Computed values

Within r2SCAN, monoclinic As2 O5 Pt1 Sr1 [No. 14] is found to have a formation enthalpy of -1.7 eV/atom.
triclinic Ba1 Mo1 S3 [No. 2] was studied in r2SCAN, where its formation enthalpy equals -1.5 eV/atom.
Within r2SCAN, orthorhombic In5 Pd6 [No. 71] is found to have a formation enthalpy of -0.5 eV/atom.
trigonal Ag2 Bi1 Ge1 O5 [No. 147] was studied in r²SCAN+rVV10, where its formation enthalpy equals -1.0 eV/atom.
trigonal C1 Cu3 La1 O5 [No. 156] was studied in r²SCAN+rVV10, where its formation enthalpy equals -1.5 eV/atom.
monoclinic Cu3 O5 Si1 [No. 7] was studied in r2SCAN, where its formation enthalpy equals -1.5 eV/atom.
tetragonal Cu2 Ni1 S4 Ta1 [No. 111] was studied in r²SCAN+rVV10, where its formation enthalpy equals -0.6 eV/atom.
monoclinic Ga2 Ge1 [No. 5] was studied in r2SCAN, where its formation enthalpy equals 0.1 eV/atom.